DFT results

crystal; symmetry; method; remark; ΔE (vs. Pmmn phase) [meV/atom]
InCuAu2; #139; HSE06 hybrid DFT; doubtful: it includes the strain energy of another functional's geometry; 4.99